{"compound": "clean Rh(111)", "system": "surface Rh atom (bonded to 9 Rh, and to C and Mo of the adsorbate; 0.2 Å above the adsorbate-free surface's top heavy atom; one of 4 alike) beside reacted Mo(CO)6 (split into C4MoO4 (on Rh) and 2 × CO (on Rh)), coverage 1.01 per nm²", "method": "r2SCAN+rVV10", "remark": "other products may be lower", "lower end of the Rh–Rh bond-length range [Å]": 2.66, "max. Rh-Rh bond distance [Å]": 2.81, "r(Rh_surf–C_ads) [Å]": 2.09, "r(Rh_surf–Mo_ads) [Å]": 3.13}